Ce1 Cu2 Si2 (I4/mmm), (100) slab, 8.1-Å-thick slab; PBEsol; density of electronic states g(E) within roughly 0.2 eV on either side of the Fermi level: 2.216 states/eV per atom
Ni2 Pd3 (C2/c), (010) slab, 13.1-Å-thick slab; HSE06; density of electronic states g(E) within roughly 0.2 eV on either side of the Fermi level: 0.307 states/eV per atom; electron spin polarization in an energy window around E_F: -23.37 %; max. atomic spin moment m_s: 1.429 μ_B
Ge2 In4 Sr3 (C2/m), (010) slab, 4.6-Å-thick slab; WC; density of electronic states g(E) within roughly 0.2 eV on either side of the Fermi level: 0.793 states/eV per atom
Ca1 Rh2 Y1 (P4/mmm), (110) slab, 7.1-Å-thick slab; LDA; density of electronic states g(E) within roughly 0.2 eV on either side of the Fermi level: 0.751 states/eV per atom